| Formula | Symmetry | Method | Remark | Result | experiment |
|---|---|---|---|---|---|
| Zn8PtIr2 | Cmmm | r2SCAN | - | hyperbolic bandwidth 0.00 eV; mean interband ε″ (800–2500 nm) 41 | - |
| 2H-VSe2 | P63/mmc | r²SCAN+rVV10 | - | elastic constant C11 144 GPa; elastic constant C12 48.3 GPa; elastic constant C13 12.9 GPa; elastic constant C33 37.4 GPa; elastic constant C44 10.9 GPa | - |
| PmPrTl2Se4 | P2/m | r²SCAN+rVV10 | - | effective electron mass in the a direction 0.53 m₀; conduction-band effective mass along b 0.61 m₀; me* (⊥ ab) 4.0 m₀ | - |
| SrSe3 | Pc | r²SCAN+rVV10 | - | elastic constant C46 2.9 GPa | - |
| CuRuLa2 | P21/m | r2SCAN | - | ωp 3.55 eV; root-mean-square Fermi velocity 4.58 ×10⁵ m/s; ρλ 18.5 ×10⁻¹⁶ Ω m²; smallest intraband plasma frequency 2.85 eV; highest plasma frequency ωp in any direction 4.01 eV; resistivity × MFP along the best axis 14.5 ×10⁻¹⁶ Ω m² | - |
| TaZrS4 | C2/m | r²SCAN+rVV10 | - | hyperbolic bandwidth 0.75 eV; mean interband ε″ (800–2500 nm) 1.3 | - |
| LaScRuGe2 | I-4m2 | r2SCAN | - | Ge–Ge nearest-neighbor distance 2.59 angstrom; distance between the nearest ruthenium and germanium atoms 2.65 angstrom; distance between the nearest scandium and germanium atoms 2.65 angstrom; distance between the nearest lanthanum and germanium atoms 3.22 angstrom | - |
| PbCl2-type BaCl2 | - | r²SCAN+rVV10 | - | energy above the ground-state hull 0.0 meV atom⁻¹; cohesive energy Ec 4.65 eV/atom; density ρ 3.99 g/cm^3 | cohesive energy 305.5 kcal/mol, density 3.86 g/cm³ (α) |
| FeMgO3 | R-3 | r²SCAN+U | - | mean net atomic charge of Mg from Bader analysis 1.76 e; mean net atomic charge of Fe from Bader analysis 1.97 e; mean net atomic charge of O from Bader analysis -1.24 e | - |
| SnAg8Te6 | Pmn21 | r²SCAN+rVV10 shifted to the HSE06 gap | - | long-wavelength limit of the optical refractive index n∞ 3.31; clamped-ion dielectric permittivity ε(∞) 10.9; refractive index at 589 nm 4.13; birefringence Δn at long wavelengths 0.051; Δn at 589 nm 0.438; direct absorption edge (α = 1 μm⁻¹) 1.26 eV | - |
| AgGdFr2Cl6 | Fm-3m | r²SCAN+rVV10 | - | absolute local spin moment on Gd including SOC 6.91 μ_B; total spin magnetic moment with spin-orbit coupling 6.97 μB per formula unit | - |
| SnRhTcHf | F-43m | r2SCAN | - | occupation n_5d per Hf atom 2.9; EF-referenced center of mass of the occupied Hf 5d partial DOS -3.36 eV; occupation n_4d per Tc atom 6.5; EF-referenced center of mass of the occupied Tc 4d partial DOS -2.32 eV; occupation n_4d per Rh atom 8.3; EF-referenced center of mass of the occupied Rh 4d partial DOS -3.67 eV | - |
| InRu4Hf3 | R-3m | r2SCAN | - | ΔHf -0.71 eV/atom | - |
| Pd8MnMg2 | C2/m | r2SCAN | - | mean net atomic charge of Mg from Bader analysis 1.60 e; mean net atomic charge of Mn from Bader analysis 0.96 e; mean net atomic charge of Pd from Bader analysis -0.52 e | - |
| Bi2HfCa | R-3m | r²SCAN+rVV10 | - | magnitude of e²qQ/h at the Hf site 531 MHz; highest ν_NQR(Hf) 114 MHz; Vzz(Bi) -6.99 ×10²¹ V/m²; Bi-site field-gradient asymmetry parameter 0.00; magnitude of e²qQ/h at the Bi site 71.3 MHz; highest ν_NQR(Bi) 11.9 MHz | - |
| MnMoSb | F-43m | r2SCAN | - | interband contribution to ε2 at 0.5 eV 1.4; interband contribution to ε2 at 0.75 eV 30; interband contribution to ε2 at 1 eV 71; interband contribution to ε2 at 1.25 eV 44; interband contribution to ε2 at 1.5 eV 29; interband contribution to ε2 at 2 eV 20 | - |
| Au2Pd5 | C2/c | r2SCAN | - | occupation n_4d per Pd atom 9.3; EF-referenced center of mass of the occupied Pd 4d partial DOS -2.22 eV; occupation n_5d per Au atom 9.7; EF-referenced center of mass of the occupied Au 5d partial DOS -3.92 eV | - |
| BaLi4B2N4 | P-1 | r2SCAN | - | energy above the ground-state hull 0.0 meV atom⁻¹; cohesive energy Ec 4.68 eV/atom; density ρ 3.20 g/cm^3 | - |
| Cd4MgS5 | I-4 | r²SCAN+rVV10 | - | rigidity modulus 16.9 GPa; Young's modulus 46.5 GPa; ν 0.38; density ρ 4.30 g/cm^3; inverse volume compressibility 62.5 GPa; universal elastic anisotropy index 1.5 | - |
| Y8NiSe4S3 | R-3m | r2SCAN | metallic, and in good metals electrons carry most of the heat | B/G 1.64; longitudinal elastic wave velocity (vl) 5.17 km s⁻¹; shear-wave speed cs 3.00 km s⁻¹; Debye sound velocity vD 3.33 km s⁻¹; ΘD 349 K; lower limit of lattice thermal conductivity 0.77 W m-1 K-1 | - |
| La2SrH8 | Immm | r2SCAN | - | Vzz(Sr) 2.17 ×10²¹ V/m²; Sr-site field-gradient asymmetry parameter 0.42; magnitude of e²qQ/h at the Sr site 16.0 MHz; highest ν_NQR(Sr) 2.63 MHz; Vzz(La) -5.52 ×10²¹ V/m²; La-site field-gradient asymmetry parameter 0.20 | - |
| Pt4Pd2Rh3 | C2/m | r2SCAN | - | worst-axis resistivity scaling figure of merit ρ0 × λ 8.23 ×10⁻¹⁶ Ω m²; transport spin polarization Pt -4 % | - |
| NpCaO2Br | P21/m | r2SCAN | - | m*h,b 17 m₀ | - |
| SrCaO2H2Cl2 | P3m1 | r²SCAN shifted to the HSE06 gap | - | direct absorption edge (α = 1 μm⁻¹) 6.71 eV; theoretical optical absorption onset relative to Eg 0.02 eV; direct absorption edge (α = 10 μm⁻¹) 7.61 eV; α at 589 nm (direct transitions only) 0.00 per μm; ideal solar cell efficiency for a 0.5 μm thick absorber with direct absorption only 0.0 % | - |